Calculations on selenium trioxide (space group P4̄2₁c, No. 114) (external pressure of 2 GPa) with HSE06+BSE yield a lowest direct exciton binding energy of 1.580 eV, an excitation energy of the lowest-lying bright excitonic state of 3.399 eV and a RI at 589 nm (incl. excitons) of 2.011.